{"formula": "Co2Ga3Ni", "sg": "No. 123", "case": "-1.5% biaxial strain parallel to (001), zero out-of-plane strain", "xc": "PBEsol", "density of states within about 0.2 eV of the Fermi level [states/eV per atom]": 0.493, "energy relative to the unstrained cell [meV/atom]": 7.286, "mean in-plane stress, positive in tension [GPa]": -6.663}
{"formula": "CoIrZr", "sg": "No. 74", "case": "-1.5% biaxial strain parallel to (010), zero out-of-plane strain", "xc": "r2SCAN", "density of states within about 0.2 eV of the Fermi level [states/eV per atom]": 1.054, "energy relative to the unstrained cell [meV/atom]": 12.33, "mean in-plane stress, positive in tension [GPa]": -8.915}
{"formula": "S2Sc6Zn", "sg": "No. 189", "xc": "r2SCAN", "density of states within about 0.2 eV of the Fermi level [states/eV per atom]": 1.234}
{"formula": "MoIr3", "sg": "P63/mmc", "case": "-1.5% uniaxial strain along [1-100]", "xc": "r2SCAN-L", "density of states within about 0.2 eV of the Fermi level [states/eV per atom]": 0.639, "energy relative to the unstrained cell [meV/atom]": 5.683, "uniaxial stress, positive in tension [GPa]": -7.833}
{"formula": "Si2WZr2", "sg": "No. 127", "xc": "HSE12s", "density of states within about 0.2 eV of the Fermi level [states/eV per atom]": 0.254}
{"formula": "Co2Fe2GaIr2Si", "sg": "No. 115", "xc": "LDA", "density of states within about 0.2 eV of the Fermi level [states/eV per atom]": 0.840, "spin polarisation near the Fermi level [%]": -31.93, "shear modulus (Hill average) [GPa]": 72.82, "Young's modulus (Hill average) [GPa]": 199.2, "elastic constant C11 [GPa]": 328.1, "elastic constant C12 [GPa]": 173.3}
{"formula": "HfInZr4", "sg": "No. 65", "xc": "r2SCAN", "density of states within about 0.2 eV of the Fermi level [states/eV per atom]": 1.062}
{"formula": "HfSeTe3W", "sg": "No. 6", "xc": "r2SCAN+rVV10", "density of states within about 0.2 eV of the Fermi level [states/eV per atom]": 0.538, "shear modulus (Hill average) [GPa]": 23.64, "Young's modulus (Hill average) [GPa]": 57.39, "Poisson's ratio (Hill average)": 0.214}